Calculated properties

## amorphous InGaZnO4 (cooled at 270 K/ps), In atom (with a share of the trapped electrons; neighbours O at 2.11, 2.15, 2.17 and 2.18 Å; nearest metal Ga at 3.03 Å; 1.98 Å from the defect) at an O vacancy (charge 0; the missing O was bonded to 2 In and 1 Ga; nearest metals Ga at 1.7 Å, In at 2.0 Å, In at 2.5 Å, Zn at 2.9 Å and In at 3.0 Å)
r2SCAN results
remark: a learned potential made the glass
sphere-projected s population difference for the same atom (defective minus defect-free): 0.07